Calculated properties

| Compound | System | Theory | Remark | Result |
|---|---|---|---|---|
| thermal ALD of TiN on N/Ti-terminated TiN(100) from Ti(N(CH3)2)2Cl2, then (CH3)2NNH2 | doses: 10 Pa for 2 s then 100 Pa for 10 s, with 5 s purges | a mean-field microkinetic model on r2SCAN+rVV10//rev-vdW-DF2 (worse than guessing on published processes) | this model missed its lab check; the model lacks some of a nitride's states, so a lack of growth may be false; growth from the precursor alone may be false; the model has no sink for the precursor's carbon, so any that stays limits growth; no growth of TiN, with solid C favoured; that may be false, as this functional puts deposition too far uphill | net N growth per cycle (400 °C) 0.00 atoms/nm²; net Ti growth per cycle (400 °C) 0.00 atoms/nm² |
| thermal ALD of TaN on N-terminated ε-TaN(10-11) from TaI5, then N2H4 | doses: 10 Pa for 2 s then 100 Pa for 10 s, with 5 s purges | a mean-field microkinetic model on RPBE//rev-vdW-DF2 (worse than guessing on published processes) | this model missed its lab check; the model lacks some of a nitride's states, so a lack of growth may be false; self-limited growth, off the film's composition; the amount may depend on the film's assumed reach | net N growth per cycle (400 °C) 6.3 atoms/nm²; net Ta growth per cycle (400 °C) 3.9 atoms/nm² |